Computed values

r2SCAN+rVV10 gives the reaction Ge-Se + HCl → Ge-Cl + H-Se of one molecule with one Ge-Se bond in amorphous GeSe2 (at one 2.38 Å bond picked as typical, with the attacked Ge bonded to 4 Se, and the leaving Se to 2 Ge at an angle of 80° to the bond) (remark: this method missed its lab check on reaction energies; a learned potential made the glass) a ΔG_rxn (25 °C, each gas at 1 bar) of 0.73 eV, a ΔG_rxn (400 °C, each gas at 1 bar) of 1.28 eV and a ΔG_rxn (900 °C, each gas at 1 bar) of 1.97 eV.
r2SCAN meta-GGA gives an O atom (bonded to 4 Zn; 3.00 Å from the defect) at an O vacancy holding two H (charge 0; as two H on metals; the missing O was bonded to 4 Zn; nearest metals Zn at 1.6 Å, Zn at 2.1 Å, Zn at 2.1 Å, Zn at 2.7 Å and Zn at 3.5 Å) in amorphous Ga-Zn-O with Ga:Zn = 1:5 (remark: not checked against measurements; a learned potential made the glass; includes a lasting rearrangement of the glass; with the core hole its sign may differ) an initial-state chemical shift of the O 1s binding energy from its mean in the defect-free film of -0.04 eV and a defect-induced initial-state shift in the O 1s binding energy of the same atom of -0.09 eV.
r2SCAN meta-GGA gives niobium nitride (NbN) [Fm-3m] (tensile axis ∥ [211], all other σ_ij = 0) (remark: in r2SCAN the structure is unstable, or nearly so, even before it's strained) a true stress σ at a tensile strain of 1% of 2.20 GPa, a true stress σ at a tensile strain of 2.5% of 5.72 GPa, a true stress σ at a tensile strain of 5% of 11.5 GPa, a true stress σ at a tensile strain of 7.5% of 16.0 GPa, a true stress σ at a tensile strain of 10% of 18.0 GPa and a true stress σ at a tensile strain of 12.5% of 20.8 GPa.
r2SCAN + harmonic transition-state theory gives a Ge dangling bond (backed by three Ge) near the interface of GeO2 on Ge(001) (1.5 Å into the Ge from interface 2, total charge 0, reaction: Ge• + NH3 → Ge-NH2 + H) (remark: one path at one site in one model; the bonds that change differ from those named; the released atom ends up bonded, not free; an end point may not be fully relaxed; may include a change elsewhere in the stack; only H's modes are counted; no tunnelling; not checked against measurements) a forward kinetic isotope effect, k_H/k_D, at 125 °C of 4.9, a forward kinetic isotope effect, k_H/k_D, at 400 °C of 2.5, a kinetic isotope effect on the reverse rate constant, k_H/k_D, at 125 °C of 2.0 and a kinetic isotope effect on the reverse rate constant, k_H/k_D, at 400 °C of 1.6.
HSE06 hybrid DFT predicts that a near-interface interstitial O atom in the Al2O3-on-GaN(0001) stack (0.0 Å into the GaN from interface 2, the N face, (000-1), of GaN against Al2O3, bonded to 3 Ga at charge +2, bonded to 3 Al at charge -2) (remark: one site in one model; this method missed its lab check) has an isotropic N-14 hyperfine coupling constant of the atom with the largest spin density, charge state -1 of 37.8 MHz.
HSE06 hybrid DFT gives the Ga_As–Si_As center in zinc-blende gallium arsenide (charge +1, spin 1, about Cs symmetry, nucleus: As with 4 Ga at 2.43 to 2.47 Å, 4.03 Å from the atom with the most spin, mean of 2 alike) (remark: the ground state is unsure; the isotropic part lacks core polarization; in a test radical the isotropic part was over 25% off the all-electron value) a ⁷⁵As isotropic hyperfine coupling constant a_iso of 12.2 MHz and an axial component T of the As-75 hyperfine tensor (A∥ = a_iso + 2T) of 9.07 MHz.
rev-vdW-DF2 with spin-orbit coupling predicts that a 6-layer stack of WSe2 in AbA BcB AbA CaC AbA BcB stacking (sites lettered from the bottom, anions in capitals) (remark: not checked against measurements) has an E_VBM(Γ) − E_vac (top side) of -5.070 eV, a contribution of layer 1 from the bottom to the valence band maximum of 9 %, a contribution of layer 2 from the bottom to the valence band maximum of 37 %, a contribution of layer 3 from the bottom to the valence band maximum of 32 %, a contribution of layer 4 from the bottom to the valence band maximum of 14 % and a contribution of layer 5 from the bottom to the valence band maximum of 7 %.
DFT (PBEsol) predicts that phosphorus at the coherent heterophase boundary joining the (111) plane of iridium to the (0001) plane of ruthenium (0.77 nm² of interface per solute atom, supercell with 1:1 surface cells, rotation angle 0°, in-plane strains in Ru of 0.5% and 0.5%) (remark: the same calculation in r2SCAN missed its lab check; an idealized interface, with no sites tried inside the Ru; the conductor would break within itself first) has a free-surface minus interface segregation energy per solute atom (Rice-Wang, negative = embrittling), with the solute on the Ru fracture surface of -3.23 eV.